Relaxed structures from a DFT study of Au on Ga's site at the As core of the Frank partial of vacancy type in GaAs (F-43m)

They can include metastable forms and reference structures, such as a clean host or a free molecule. Learned potentials proposed many of the starting structures, and made any amorphous part.

The defect in the dipole's cell (As308AuGa307), relaxed in r2SCAN:
616
Lattice="21.3215 -21.2769 -1.8854 20.0624 21.2769 1.9412 0 0 16.0337" pbc="T T T"
Ga 10.279 -3.594 -0.096
Ga 26.284 -11.032 0.039
As 26.29 -8.576 0.036
Ga 21.701 -7.755 0.047
Ga 28.539 -7.614 0.017
As 33.068 -7.451 0.039
Ga 14.812 -7.388 0.042
Ga 7.868 -6.622 0.043
As 21.71 -5.309 0.042
As 28.514 -5.206 0.026
As 14.845 -4.954 0.031
Ga 24.01 -4.542 0.037
Ga 17.192 -4.335 0.043
As 7.913 -4.159 0.041
Ga 30.557 -3.882 0.039
Ga 3.353 -2.959 0.038
As 24.106 -2.108 0.034
Ga 29.547 -1.699 0.039
Ga 26.37 -1.224 0.022
As 19.108 -18.345 0.095
Ga 21.497 -17.583 0.101
As 21.585 -15.119 0.077
Ga 23.943 -14.34 0.069
Ga 16.948 -14.102 0.076
As 23.969 -11.875 0.053
As 17.002 -11.636 0.063
Ga 19.348 -10.95 0.06
Ga 12.432 -10.403 0.07
As 19.38 -8.499 0.051
As 12.446 -7.949 0.073
Ga 35.274 -6.262 0.058
As 35.28 -3.736 0.054
Ga 37.639 -2.853 0.061
As 17.255 -1.915 0.062
Ga 19.569 -1.175 0.053
As 3.5 -0.474 0.065
As 37.711 -0.357 0.055
As 12.707 1.707 0.524
Ga 9.436 7.614 1.821
As 14.096 7.661 1.937
As 9.52 10.062 1.891
Ga 11.683 11.341 1.923
Ga 29.684 -10.619 2.043
As 22.842 -8.587 2.049
As 29.76 -8.157 2.046
Ga 25.15 -7.763 2.042
As 8.96 -7.562 2.05
Ga 11.308 -6.949 2.043
As 25.152 -5.313 2.039
As 11.315 -4.463 2.024
Ga 20.609 -4.455 2.048
Ga 27.412 -4.386 2.028
As 31.89 -4.276 2.045
Ga 13.716 -4.076 2.018
As 4.494 -3.846 2.039
Ga 6.868 -3.126 2.043
As 20.693 -2.017 2.049
As 27.733 -1.955 2.031
As 13.683 -1.663 1.989
Ga 22.999 -1.247 2.042
Ga 16.078 -1.08 2.042
As 7.109 -0.641 2.01
As 34.068 -0.308 2.045
Ga 31.878 0.992 2.032
As 22.995 1.18 2.044
Ga 25.303 1.955 2.033
As 4.967 2.813 2.029
As 32.16 3.475 2.023
Ga 7.358 3.663 2.029
Ga 34.545 4.03 2.025
As 25.306 4.361 2.027
Ga 27.651 4.928 2.023
Ga 20.844 5.306 2.033
As 7.335 6.234 1.973
As 34.654 6.517 2.011
As 27.728 7.361 2.008
As 20.852 7.743 2
Ga 30.107 7.865 2.009
Ga 23.166 8.482 2.002
Ga 16.343 8.587 1.973
As 30.126 10.321 1.998
As 23.191 10.924 1.987
As 16.308 11.027 1.958
Ga 25.532 11.607 1.991
Ga 18.614 11.866 1.971
As 25.566 14.052 1.981
As 18.636 14.321 1.961
Ga 20.976 15.103 1.971
As 21.043 17.561 1.964
As 22.679 -18.409 2.114
Ga 17.941 -17.493 2.098
As 25.116 -15.145 2.083
As 18.065 -15.014 2.08
Ga 20.426 -14.28 2.081
Ga 27.446 -14.26 2.066
As 20.481 -11.816 2.065
As 27.465 -11.765 2.061
As 13.549 -11.336 2.063
Ga 22.816 -11.046 2.059
Ga 15.9 -10.715 2.066
As 15.922 -8.263 2.057
Ga 18.27 -7.623 2.054
Ga 31.894 -6.785 2.051
As 18.295 -5.185 2.052
Ga 34.057 -2.937 2.053
Ga 4.803 0.299 2.069
Ga 38.953 0.451 2.057
As 16.268 1.309 2.085
Ga 18.535 2.094 2.057
As 18.559 4.523 2.056
Ga 13.993 5.272 2.155
As 11.556 4.813 2.571
As 12.687 1.587 3.253
As 10.84 6.933 3.682
Ga 12.904 8.296 3.921
As 12.893 10.722 3.934
Ga 12.439 -10.387 4.05
As 12.447 -7.931 4.023
Ga 28.512 -7.58 4.04
As 21.714 -5.311 4.049
As 28.5 -5.182 4.042
As 14.829 -4.907 4.047
Ga 24.013 -4.543 4.044
Ga 30.556 -3.88 4.047
Ga 3.345 -2.962 4.033
As 24.108 -2.11 4.046
As 17.239 -1.901 4.036
Ga 29.548 -1.697 4.022
Ga 19.556 -1.166 4.038
Ga 26.373 -1.228 4.044
Ga 12.662 -0.711 4.043
As 3.467 -0.478 4.031
Ga 1.145 0.394 4.018
As 30.539 0.499 4.041
Ga 35.361 0.512 4.041
As 26.405 1.152 4.046
Ga 21.866 2.02 4.047
Ga 14.995 2.124 3.981
As 35.62 3.044 4.034
Ga 3.752 3.651 4.006
As 28.74 4.119 4.046
As 21.923 4.453 4.046
Ga 31.128 4.479 4.04
Ga 24.23 5.195 4.048
As 31.214 6.937 4.018
Ga 33.578 7.48 4.018
As 24.277 7.624 4.006
As 17.441 7.78 3.995
Ga 26.617 8.279 3.991
Ga 19.739 8.586 4.004
As 26.646 10.712 3.989
As 19.748 11.032 3.981
Ga 29.02 11.256 3.998
Ga 15.133 11.775 3.961
Ga 22.075 11.794 3.988
As 22.116 14.248 3.978
As 15.148 14.251 3.95
Ga 24.468 14.965 3.985
Ga 17.467 15.129 3.963
As 17.501 17.597 3.954
Ga 19.871 18.398 3.964
As 19.969 20.875 3.958
As 19.108 -18.347 4.108
Ga 21.497 -17.586 4.117
As 21.581 -15.121 4.092
Ga 23.936 -14.343 4.088
Ga 16.947 -14.109 4.081
As 23.96 -11.877 4.07
As 17.003 -11.642 4.066
Ga 19.348 -10.952 4.068
Ga 26.269 -11.029 4.063
As 26.279 -8.571 4.054
As 19.382 -8.502 4.057
Ga 21.704 -7.757 4.054
As 33.075 -7.473 4.052
Ga 14.807 -7.352 4.057
Ga 7.86 -6.627 4.054
Ga 35.275 -6.267 4.066
Ga 17.184 -4.321 4.052
As 7.896 -4.156 4.052
As 35.28 -3.74 4.055
Ga 10.264 -3.624 4.136
Ga 37.638 -2.853 4.069
As 37.709 -0.356 4.06
Ga 8.177 0.107 4.119
As 19.566 1.265 4.086
As 8.514 2.62 4.052
As 15.178 4.51 4.1
Ga 17.442 5.349 4.051
Ga 10.966 3.13 4.232
As 10.324 -1.196 4.772
Ga 28.619 1.829 4.801
Ga 9.566 7.306 5.832
As 7.345 6.149 5.921
As 9.604 9.862 5.855
Ga 11.686 11.306 5.942
As 27.487 -11.804 6.048
Ga 29.717 -10.673 5.973
As 15.923 -8.278 6.048
As 29.774 -8.194 6.013
Ga 31.892 -6.788 6.048
As 11.405 -4.655 6.043
Ga 27.409 -4.374 6.047
As 4.466 -3.852 6.044
As 20.663 -2.025 6.048
As 27.751 -1.948 6.045
Ga 22.975 -1.258 6.045
Ga 4.651 0.33 6.05
Ga 31.938 0.871 6.043
As 22.95 1.169 6.046
Ga 25.229 1.915 6.039
As 4.947 2.816 6.018
As 32.157 3.411 6.032
Ga 7.368 3.599 6.035
Ga 34.531 4.019 6.036
As 25.348 4.343 6.033
Ga 27.678 5.063 6.028
Ga 20.81 5.294 6.048
As 34.652 6.507 6.024
As 13.992 7.52 5.951
As 27.715 7.46 6.015
As 20.859 7.735 6.005
Ga 30.111 7.886 6.016
Ga 16.249 8.513 5.99
Ga 23.172 8.483 6.008
As 30.135 10.339 6.004
As 23.191 10.923 5.994
As 16.282 10.976 5.97
Ga 25.536 11.588 5.999
Ga 18.591 11.84 5.982
As 25.564 14.04 5.991
As 18.625 14.302 5.97
Ga 20.967 15.093 5.977
As 21.035 17.554 5.97
As 22.696 -18.41 6.127
Ga 17.939 -17.493 6.107
As 25.138 -15.151 6.089
As 18.061 -15.013 6.09
Ga 20.42 -14.28 6.091
Ga 27.495 -14.314 6.068
As 20.477 -11.815 6.075
As 13.539 -11.316 6.066
Ga 22.81 -11.044 6.071
Ga 15.898 -10.725 6.065
As 22.839 -8.585 6.06
Ga 25.144 -7.754 6.054
As 8.974 -7.572 6.054
Ga 18.268 -7.627 6.058
Ga 11.358 -7.086 6.055
As 25.151 -5.305 6.05
As 18.291 -5.192 6.051
Ga 20.604 -4.46 6.05
As 31.891 -4.274 6.051
Ga 13.732 -3.982 6.051
Ga 6.833 -3.168 6.059
Ga 34.072 -2.954 6.06
As 13.83 -1.524 6.059
Ga 16.188 -1.025 6.052
As 6.909 -0.639 6.098
As 34.129 -0.34 6.054
Ga 38.953 0.449 6.072
As 16.031 1.379 6.097
Ga 18.373 2.112 6.063
As 18.507 4.537 6.078
Ga 13.893 5.07 6.082
As 12.107 3.411 6.35
As 10.373 -1.183 7.307
Ga 28.62 1.83 7.273
Ga 10.277 -3.618 7.949
As 10.732 6.806 7.883
As 12.877 10.652 7.949
As 26.287 -8.577 8.05
Ga 28.535 -7.612 8.027
Ga 14.814 -7.385 8.044
As 28.511 -5.204 8.038
As 14.845 -4.95 8.024
As 7.915 -4.171 8.042
As 24.106 -2.107 8.046
Ga 26.369 -1.223 8.036
Ga 8.323 0.192 7.971
As 30.537 0.5 8.041
As 26.406 1.156 8.032
As 19.565 1.26 8.033
Ga 21.865 2.018 8.047
As 35.62 3.041 8.042
Ga 3.777 3.647 8.026
As 28.741 4.124 8.015
As 21.925 4.451 8.044
Ga 31.129 4.48 8.02
Ga 24.23 5.192 8.019
As 31.215 6.938 8.017
Ga 33.575 7.494 8.02
As 24.272 7.622 8.017
As 17.445 7.778 7.991
Ga 12.833 8.188 7.955
Ga 26.613 8.274 8.036
Ga 19.741 8.582 7.998
As 26.641 10.707 8.014
As 19.749 11.029 7.987
Ga 29.014 11.25 8.008
Ga 15.111 11.751 7.967
Ga 22.075 11.791 7.995
As 15.141 14.237 7.959
As 22.111 14.245 7.985
Ga 24.461 14.957 7.989
Ga 17.462 15.123 7.97
As 17.501 17.595 7.963
Ga 19.874 18.399 7.973
As 19.98 20.877 7.975
As 19.111 -18.346 8.114
Ga 21.501 -17.585 8.123
As 21.585 -15.121 8.095
Ga 23.942 -14.344 8.09
Ga 16.947 -14.102 8.091
As 23.968 -11.878 8.071
As 17.001 -11.637 8.075
Ga 19.347 -10.95 8.076
Ga 26.283 -11.034 8.05
Ga 12.433 -10.406 8.081
As 19.379 -8.5 8.064
As 12.449 -7.953 8.079
Ga 21.7 -7.755 8.062
As 33.071 -7.466 8.058
Ga 7.868 -6.641 8.056
Ga 35.274 -6.268 8.076
As 21.71 -5.309 8.055
Ga 24.009 -4.54 8.052
Ga 17.191 -4.328 8.053
Ga 30.556 -3.882 8.053
As 35.28 -3.741 8.073
Ga 3.354 -2.961 8.053
Ga 37.638 -2.855 8.079
As 17.247 -1.908 8.063
Ga 29.547 -1.698 8.055
Ga 19.561 -1.172 8.061
Ga 12.69 -0.581 8.054
As 3.49 -0.475 8.082
As 37.708 -0.359 8.078
Ga 1.157 0.394 8.05
Ga 35.36 0.51 8.069
As 8.578 2.805 8.07
As 15.094 4.524 8.138
Ga 17.377 5.349 8.086
Ga 14.946 2.12 8.212
Ga 10.738 4.266 8.196
As 12.591 1.745 8.895
Ga 9.481 7.545 9.823
As 9.539 10.01 9.903
Ga 11.688 11.32 9.943
Ga 29.682 -10.618 10.03
As 29.759 -8.157 10.048
As 11.331 -4.501 10.038
Ga 27.409 -4.384 10.041
Ga 13.735 -4.126 10.035
As 27.73 -1.954 10.045
As 13.723 -1.729 10.009
Ga 31.877 0.993 10.05
As 22.997 1.179 10.049
Ga 25.304 1.954 10.045
As 32.159 3.475 10.04
Ga 34.544 4.029 10.042
As 25.306 4.36 10.041
Ga 27.651 4.927 10.038
Ga 20.825 5.304 10.045
As 7.363 6.177 9.977
As 34.653 6.516 10.027
As 27.728 7.36 10.023
As 14.092 7.647 9.964
As 20.846 7.742 10.015
Ga 30.107 7.862 10.023
Ga 23.162 8.481 10.018
Ga 16.337 8.579 9.992
As 30.128 10.318 10.011
As 23.189 10.923 10.003
As 16.307 11.02 9.977
Ga 25.53 11.604 10.008
Ga 18.613 11.863 9.988
As 25.564 14.051 9.996
As 18.636 14.318 9.978
Ga 20.977 15.102 9.988
As 21.043 17.561 9.981
As 22.694 -18.412 10.133
Ga 17.941 -17.492 10.115
As 25.122 -15.155 10.097
As 18.064 -15.012 10.097
Ga 20.425 -14.28 10.098
Ga 27.454 -14.277 10.062
As 20.479 -11.815 10.081
As 27.469 -11.777 10.06
As 13.549 -11.34 10.076
Ga 22.814 -11.046 10.074
Ga 15.9 -10.719 10.076
As 22.84 -8.587 10.065
As 15.924 -8.268 10.061
Ga 25.147 -7.762 10.055
As 8.962 -7.578 10.062
Ga 18.27 -7.625 10.067
Ga 11.313 -6.979 10.054
Ga 31.892 -6.785 10.06
As 25.15 -5.312 10.054
As 18.298 -5.188 10.058
Ga 20.611 -4.455 10.06
As 31.889 -4.276 10.059
As 4.505 -3.841 10.053
Ga 6.896 -3.175 10.052
Ga 34.055 -2.937 10.069
As 20.696 -2.019 10.053
Ga 23.002 -1.247 10.053
Ga 16.095 -1.085 10.059
As 7.172 -0.661 10.053
As 34.065 -0.308 10.063
Ga 4.818 0.307 10.057
Ga 38.954 0.451 10.079
As 16.265 1.308 10.073
Ga 18.531 2.094 10.062
As 4.985 2.81 10.05
Ga 7.398 3.595 10.08
As 18.535 4.523 10.063
Ga 13.977 5.255 10.178
As 11.565 4.723 10.656
As 12.78 1.466 11.414
As 10.842 6.88 11.724
Ga 12.896 8.265 11.947
As 12.452 -7.949 12.039
Ga 28.511 -7.578 12.044
As 17.267 -1.916 12.041
Ga 29.545 -1.696 12.036
Ga 19.576 -1.172 12.049
As 3.521 -0.484 12.046
Ga 1.175 0.391 12.033
Ga 15.074 2.103 12.017
Ga 3.773 3.637 12.043
As 31.213 6.936 12.034
Ga 33.578 7.478 12.033
As 24.275 7.622 12.021
As 17.44 7.775 12.015
Ga 26.615 8.275 12.006
Ga 19.738 8.585 12.022
As 12.893 10.7 11.958
As 26.644 10.707 12.004
As 19.749 11.032 11.998
Ga 29.019 11.243 12.012
Ga 15.131 11.766 11.979
Ga 22.076 11.795 12.005
As 15.148 14.244 11.968
As 22.12 14.25 11.994
Ga 24.475 14.964 12.004
Ga 17.467 15.126 11.98
As 17.503 17.595 11.972
Ga 19.873 18.396 11.982
As 19.973 20.873 11.983
As 19.111 -18.345 12.123
Ga 21.501 -17.588 12.133
As 21.583 -15.122 12.106
Ga 23.94 -14.345 12.101
Ga 16.946 -14.107 12.098
As 23.961 -11.878 12.082
As 17.001 -11.64 12.083
Ga 19.347 -10.951 12.084
Ga 26.27 -11.032 12.066
Ga 12.439 -10.4 12.065
As 26.279 -8.573 12.063
As 19.38 -8.501 12.073
Ga 21.703 -7.756 12.07
As 33.073 -7.465 12.065
Ga 14.816 -7.384 12.072
Ga 7.861 -6.657 12.068
Ga 35.275 -6.265 12.08
As 21.712 -5.31 12.065
As 28.497 -5.181 12.053
As 14.848 -4.95 12.06
Ga 24.013 -4.543 12.061
Ga 17.196 -4.335 12.064
As 7.903 -4.196 12.066
Ga 30.554 -3.879 12.059
Ga 10.275 -3.686 12.137
As 35.28 -3.738 12.071
Ga 3.359 -2.967 12.054
Ga 37.639 -2.853 12.085
As 24.107 -2.11 12.062
Ga 26.372 -1.229 12.061
Ga 12.718 -0.846 12.064
As 37.709 -0.356 12.078
As 30.537 0.5 12.058
Ga 35.361 0.514 12.058
As 26.402 1.151 12.061
As 19.585 1.259 12.081
Ga 21.879 2.019 12.054
As 8.572 2.583 12.127
As 35.62 3.045 12.051
As 28.739 4.117 12.062
As 15.175 4.492 12.125
As 21.921 4.453 12.053
Ga 31.127 4.479 12.056
Ga 24.227 5.193 12.06
Ga 17.439 5.343 12.073
Ga 8.269 0.069 12.189
Ga 11.055 2.986 12.338
As 10.382 -1.282 12.734
Ga 28.616 1.828 12.818
Ga 9.524 7.361 13.821
As 7.334 6.17 13.929
As 9.588 9.9 13.857
Ga 29.704 -10.649 13.983
As 29.769 -8.175 14.025
As 4.986 2.805 14.048
As 32.156 3.412 14.049
As 25.346 4.342 14.047
Ga 27.676 5.062 14.044
As 34.651 6.509 14.041
As 13.992 7.502 13.985
As 27.713 7.458 14.031
As 20.863 7.735 14.021
Ga 30.109 7.883 14.033
Ga 16.251 8.507 14.011
Ga 23.175 8.481 14.024
As 30.133 10.334 14.023
As 23.189 10.92 14.011
As 16.281 10.971 13.989
Ga 11.682 11.318 13.951
Ga 25.533 11.581 14.015
Ga 18.592 11.839 13.999
As 25.561 14.03 14.01
As 18.626 14.302 13.987
Ga 20.97 15.093 13.995
As 21.044 17.555 13.986
As 22.696 -18.41 14.14
Ga 17.938 -17.491 14.122
As 25.137 -15.153 14.102
As 18.062 -15.01 14.106
Ga 20.422 -14.279 14.106
Ga 27.485 -14.292 14.081
As 20.478 -11.814 14.091
As 27.481 -11.788 14.06
As 13.538 -11.317 14.087
Ga 22.812 -11.043 14.085
Ga 15.898 -10.729 14.087
As 22.84 -8.584 14.076
As 15.923 -8.283 14.075
Ga 25.147 -7.758 14.069
As 8.972 -7.578 14.078
Ga 18.268 -7.63 14.078
Ga 11.359 -7.108 14.07
Ga 31.89 -6.778 14.061
As 25.151 -5.308 14.067
As 18.293 -5.195 14.072
As 11.412 -4.689 14.059
Ga 20.606 -4.462 14.07
Ga 27.411 -4.379 14.064
As 31.888 -4.266 14.066
Ga 13.749 -4.053 14.063
As 4.462 -3.869 14.064
Ga 6.834 -3.205 14.067
Ga 34.071 -2.951 14.076
As 20.667 -2.027 14.069
As 27.75 -1.951 14.063
As 13.895 -1.617 14.052
Ga 22.978 -1.259 14.065
Ga 16.233 -1.057 14.064
As 6.959 -0.718 14.114
As 34.127 -0.337 14.07
Ga 4.719 0.31 14.087
Ga 38.961 0.451 14.083
Ga 31.936 0.872 14.06
As 22.949 1.168 14.063
As 16.123 1.349 14.095
Ga 25.228 1.913 14.056
Ga 18.439 2.107 14.072
Ga 7.409 3.622 14.103
Ga 34.529 4.02 14.053
As 18.525 4.534 14.091
Ga 20.823 5.295 14.061
Ga 13.97 5.05 14.157
As 12.047 3.516 14.564
As 10.349 -1.196 15.24
Ga 28.617 1.83 15.291
As 10.675 6.94 15.884
Ga 12.663 -0.69 15.953
Au 8.388 0.301 16.023
Ga 3.779 3.641 16.04
As 28.738 4.124 16.032
Ga 31.128 4.48 16.037
Ga 24.234 5.192 16.035
As 31.213 6.938 16.036
Ga 33.574 7.494 16.039
As 24.273 7.621 16.034
As 17.458 7.785 16.01
Ga 12.833 8.216 15.973
Ga 19.752 8.587 16.015
As 12.872 10.671 15.961
As 26.64 10.704 16.031
As 19.751 11.031 16.005
Ga 29.011 11.246 16.027
Ga 15.112 11.758 15.982
Ga 22.075 11.789 16.012
As 15.141 14.243 15.975
As 22.107 14.24 16.003
Ga 24.456 14.947 16.009
Ga 17.463 15.126 15.986
As 17.504 17.597 15.978
Ga 19.879 18.399 15.989
As 19.994 20.876 15.984
Ga 1.168 0.393 16.06
As 30.535 0.5 16.058
Ga 35.362 0.512 16.083
As 26.403 1.156 16.051
As 19.58 1.256 16.064
Ga 21.876 2.017 16.071
As 8.621 2.905 16.138
As 35.619 3.043 16.058
As 21.931 4.45 16.06
Ga 17.431 5.361 16.109
Ga 26.613 8.273 16.053
Ga 15.083 2.106 16.184
As 15.168 4.513 16.187
Ga 10.573 4.495 16.265
